DFT results

Within GGA-PBEsol, SiSe$_{2}$ (silicon diselenide) [I$\bar{4}$2d] is found to have a CBM effective mass of 0.49 m_e. Cs$_{6}$OTeS [P3m1] was studied in HSE06 hybrid DFT, where its calculated bandgap equals 2.72 eV. Within DFT-LDA, Zr3In2Si [P4/mmm] is found to have a heat of formation of -0.49 eV/atom. Within optB88-vdW, Ba2PbSnSe3S [Pm] (remark: without LO-TO splitting) is found to have a highest phonon wavenumber at q = 0 (without LO–TO splitting) of 184 cm^-1. NbTiSSe$_{3}$ [P3m1] was studied in rVV10, where its volume per atom equals 22.1 Å³ per atom. cassiterite (stannic oxide) (ε_[100] = +1.2%, uniaxial) was studied in r2SCAN meta-GGA, where its total energy per atom referenced to zero strain equals 0.697 meV atom⁻¹ and its stress along the uniaxial loading direction (positive for tension) equals 1.549 GPa. Within r2SCAN meta-GGA, Pb$_{4}$S$_{3}$Se [C2/m] is found to have a calculated bandgap of 0.69 eV. Within r2SCAN+D3(BJ), LiS$_{8}$ [P$\bar{1}$] is found to have a lowest zone-center optical phonon frequency (negative if imaginary) of -53.47 cm^-1.